Calculations on a surface Ru atom (bonded to 9 Ru, and to Sn of the adsorbate; level with the adsorbate-free surface's top heavy atom; one of 2 alike) beside intact adsorbed Sn(NMe2)4 on bare Ru(0001) surface (0.99 nm⁻² coverage) with r2SCAN on r2SCAN+rVV10 geometries (remark: partly dissociated, with a bond stretched by over 18%; at best metastable, as a reacted form is lower) yield a Bader charge of Ru (ground state) of -0.14 e and a Bader charge of Ru (with the core hole, counting its charge) of -0.41 e.